At the RPBE level, a single Co adatom on the Cu_0.75Ti_0.25 top layer of Cu(111) (remark: the same calculation in r2SCAN+rVV10 missed its lab check on metal adatoms; the adatom is metastable, as it's lower once it enters or rearranges the surface; functionals disagree on its spin; the added element's arrangement is assumed) shows an adsorption energy referenced to the isolated gas-phase atom (negative if bound) of -3.041 eV.
At the RPBE level, Sn_1 on Au(100) (remark: the same calculation in r2SCAN+rVV10 missed its lab check on metal adatoms) shows an adsorption energy referenced to the isolated gas-phase atom (negative if bound) of -3.512 eV.